DFT results

PET-OMat-S+D3(BJ) (machine-learned potential) run on Hf3Zr2SSe9 (space group P3m1) (remark: without LO-TO splitting) finished: highest Γ-point phonon frequency = 298 cm⁻¹
DFT-r2SCAN run on Hf2Ti2Cd2AlGa (space group Pmm2) finished: E_f = -0.24 eV atom⁻¹
DFT-PBEsol run on Ba2Ge2AsP3 (space group C2), +1.6% uniaxial strain along [001] finished: energy relative to the unstrained structure = 1.481 meV/atom, uniaxial tensile stress (negative in compression) = 1.153 GPa
LAK run on TiVO4 (space group I-4m2), -0.75% biaxial strain in the (001) plane finished: density of states within about 0.2 eV of the Fermi energy = 0.555 states/eV per atom, spin polarisation of the electronic states near the Fermi level = 100 %, maximum spin magnetic moment on a single atom = 1.057 μ_B